With PBE0-D3(BJ)//ωB97X-D3(BJ), we obtain for the gas-phase dissociation GeCl(NMe2)2 → GeCl(NMe2) + NMe2 (remark: not checked against measurements) a bond dissociation energy D_0 of 0.92 eV.
Calculations on the gas-phase dissociation i-C3F7I → i-C3F7 + I (parent molecule: heptafluoro-2-iodopropane) with ωB97M-V//ωB97X-D3(BJ) (remark: not checked against measurements) yield a bond dissociation energy D_0 of 2.09 eV.
Calculations on the gas-phase dissociation Me2NNH2 → NMe2 + NH2 (parent molecule: 1,1-dimethylhydrazine) with ωB97M-V//ωB97X-D3(BJ) (remark: not checked against measurements) yield a bond dissociation energy D_0 of 2.59 eV.
Calculations on the gas-phase dissociation SiI(NMe2)3 → SiI(NMe2)2 + NMe2 with ωB97M-V//ωB97X-D3(BJ) (remark: not checked against measurements) yield a bond dissociation energy D_0 of 4.17 eV.